* In-Ga-Zn oxide (amorphous, 2:1:1 metal atomic ratio), O atom (bonded to 2 In and 1 Ga; 3.87 Å from the defect) at an O vacancy (charge 0; the missing O was bonded to 2 In and 2 Zn; nearest metals In at 1.3 Å, In at 1.8 Å, Zn at 2.3 Å, Zn at 2.7 Å and Ga at 3.5 Å): DFT (r2SCAN) (remark: not checked against measurements; a learned potential made the glass; includes a lasting rearrangement of the glass; with the core hole its sign may differ) initial-state contribution to the O 1s binding energy shift from the average over O atoms in the defect-free film 0.09 eV, ΔEB(O 1s, initial state) with respect to the same site in the defect-free cell -0.13 eV
* clean Cu(111), reaction RuO4 → RuO3* + O* at a full inhibitor layer of ethanethiol (bound by EtSH → C2H5S* + ½ H2; 6.1 per nm²), less one molecule per cell,, 1.48 nm² cell, gas at 10 Pa: transition-state theory on optB88-vdW//r2SCAN+rVV10 (remark: not checked against measurements; from a constrained structure, not a true saddle; the product can fall back, so it assumes a further step that takes 1 s; with estimated vibrations) log10 of the site-normalized net reaction rate in s⁻¹ at 150 °C, with competing channels neglected -9.1, log10 of the site-normalized net reaction rate in s⁻¹ at 250 °C, with competing channels neglected -7.3, log10 of the site-normalized net reaction rate in s⁻¹ at 350 °C, with competing channels neglected -6.0